First-principles data

formula & space group & system & functional & result \\
\hline
MgIr2 & P63/mmc & - & Eliashberg theory (on r²SCAN's linear response, with PBEsol's spin-orbit correction) & r2SCAN superconducting coherence length in the clean limit, including any spin-orbit correction 134 nm; r2SCAN λ⟨ω²⟩ with spin-orbit correction where applied 137 meV²; logarithmic average phonon frequency ω_log in r2SCAN, including any spin-orbit correction 12.2 meV \\
C2TaTi & R-3m, rhombohedral & - & Eliashberg theory (on r²SCAN's linear response, with PBEsol's spin-orbit correction) & r2SCAN superconducting coherence length in the clean limit, including any spin-orbit correction 213 nm; r2SCAN λ⟨ω²⟩ with spin-orbit correction where applied 1245 meV²; ω_log 33.8 meV \\
ScHf2N3 & P-3m1 & - & Eliashberg theory (on r²SCAN's linear response, with PBEsol's spin-orbit correction) & r2SCAN superconducting coherence length in the clean limit, including any spin-orbit correction 152 nm; r2SCAN λ⟨ω²⟩ with spin-orbit correction where applied 1065 meV²; ω_log 29.6 meV \\
HgIn2Te2 & P21/m, monoclinic & - & Eliashberg theory (on r²SCAN's linear response, with PBEsol's spin-orbit correction) & r2SCAN superconducting coherence length in the clean limit, including any spin-orbit correction 144 nm; r2SCAN λ⟨ω²⟩ with spin-orbit correction where applied 54 meV²; ω_log 5.0 meV \\
Nb8Re & I4/mmm, tetragonal & - & Eliashberg theory (on r²SCAN's linear response, with PBEsol's spin-orbit correction) & r2SCAN superconducting coherence length in the clean limit, including any spin-orbit correction 27 nm; r2SCAN λ⟨ω²⟩ with spin-orbit correction where applied 325 meV²; logarithmic average phonon frequency ω_log in r2SCAN, including any spin-orbit correction 13.6 meV \\
SiW2 & I4/mcm, tetragonal & spin-orbit: if heavy & Eliashberg theory (on r²SCAN's linear response, with PBEsol's spin-orbit correction) & r2SCAN superconducting coherence length in the clean limit, including any spin-orbit correction 172 nm; spread of the SC gap Δ(k) over the FS (r2SCAN, incl. any SOC correction) 41 %; r2SCAN λ⟨ω²⟩ with spin-orbit correction where applied 270 meV² \\
Nb3Ir & Pm-3n & - & Eliashberg theory (on r²SCAN's linear response, with PBEsol's spin-orbit correction) & r2SCAN superconducting coherence length in the clean limit, including any spin-orbit correction 175 nm; r2SCAN λ⟨ω²⟩ with spin-orbit correction where applied 223 meV²; logarithmic average phonon frequency ω_log in r2SCAN, including any spin-orbit correction 18.7 meV \\
Ta5W4 & I4/mmm, tetragonal & spin-orbit: if heavy & Eliashberg theory (on r²SCAN's linear response, with PBEsol's spin-orbit correction) & r2SCAN superconducting coherence length in the clean limit, including any spin-orbit correction 570 nm; r2SCAN λ⟨ω²⟩ with spin-orbit correction where applied 140 meV² \\